Simulation summary

## F_N substitutional defect near the Si3N4/GaN interface, polar-face model, 1.2 Å into the GaN from interface 1, the Ga face, (0001), of GaN against Si3N4
HSE results
remark: one site in one model; this method missed its lab check
Et − Ev (+2/0), GaN: 2.62 eV

## missing O atom near the interface of an Al2O3 film on GaN(0001), 4.8 Å into the amorphous Al2O3 from interface 1, the Ga face, (0001), of GaN against Al2O3
HSE results
remark: one site in one model; a metastable level; a lower state of another sort isn't counted; a lower structure may be missing; this method missed its lab check
Et − Ev (+2/+1), GaN: 2.52 eV

## interstitial H near the interface of Al2SiO5 on GaN(0001), 3.3 Å into the amorphous Al2SiO5 from interface 2, the N face, (000-1), of GaN against Al2SiO5, bonded to 1 O at charge +1, bonded to 2 Al at charge -1
HSE results
remark: one site in one model; one charge is only metastable; this method missed its lab check
Et − Ev (+1/0), GaN: 5.10 eV
conduction band minimum of GaN minus the (+1/0) charge transition level: -1.89 eV
Fermi level above the amorphous Al2SiO5 VBM at which charge states +1 and 0 have equal formation energy: 6.00 eV
Ec − E(+1/0), amorphous Al2SiO5: -0.29 eV

## single nitrogen vacancy near the interface of fully strained Al0.5Ga0.5N on (0001)-oriented GaN, 3.5 Å into the Al0.5Ga0.5N from interface 1, the Ga face, (0001), of GaN against Al0.5Ga0.5N, at a site bonded to 2 Al + 2 Ga
r²SCAN results
remark: one site in one model; a metastable level in HSE06; the same calculation in HSE06 missed its lab check
Et − Ev (+3/+2), GaN: 0.14 eV
Et − Ev (+2/+1), GaN: 0.02 eV